[LDA (VWN)] WPbO3 (#221): average DOS within approximately ±0.2 eV of the Fermi level = 0.411 states/eV per atom
[r2SCAN+rVV10] Ba3PtO4 (I4/mmm) (remark: doubtful): electron band mass = 0.50 m_0
[r2SCAN+D3(BJ)] BeO (P42/mnm), +3% uniaxial strain along [100]: softest optical mode frequency at q = 0 (negative if unstable) = 195.5 1/cm, one-third of the trace of the high-frequency dielectric tensor = 2.891, mean long-wavelength refractive index = 1.700; vs observed: unstrained BeO (P63mc): electronic permittivity = 2.93 (infrared Lorentz oscillator parameter); unstrained BeO (hexagonal, P63mc): refractive index = 1.72 (at 589 nm)
[PBEsol on HSE06 bands with spin–orbit coupling] Mg2SrN2 (#164), -0.75% uniaxial strain along [1-100]: electron mobility averaged over all directions at 300 K = 258.9 cm²/(V s), μ_e along the stress axis at 300 K = 233.6 cm²/(V s), mean transverse electron mobility (⊥ to the loading axis, 300 K) = 271.5 cm²/(V s)
[HSE] TlAsF4 (#5): theoretical lowest direct bandgap = 5.783 eV
[r²SCAN] Ta4N3 (#139): density = 15.45 g/cc, average distance from each atom to its closest neighbor = 2.166 Å, cell parameter a = 4.380 Å, lattice constant c = 8.578 Å, mean distance between the Ta site and its first-shell neighbors = 2.195 Å
[GGA-PBEsol] MnCuYGe2 (#119), +1.5% uniaxial strain along [110] (remark: without LO-TO splitting): top zone-centre optical mode = 270 1/cm
[SevenNet-l3i5+D3(BJ) (machine-learned potential)] Mg6S2Te3Se (#1): K_0 = 42 GPa
[HSE] NbTaGe (#69), +2% uniaxial strain along [001], other dimensions held (remark: without LO-TO splitting): top zone-centre optical mode = 299 1/cm
[TASK] InAgMg2Se4 (#121), at 4 GPa: theoretical lowest direct bandgap = 2.734 eV
[r²SCAN] MgCd2S3 (P3m1): atomic volume = 24.5 Å^3/atom
[MACE-MPA-0 (machine-learned potential)] ordered Rb2PdSe1.5S0.5 (#8): K_0 = 27 GPa